Computed values

Ca3YPt4 (I4/mmm) by RPBE => energy of hydrogen adsorption with the revised Perdew–Burke–Ernzerhof (RPBE) functional -0.33 eV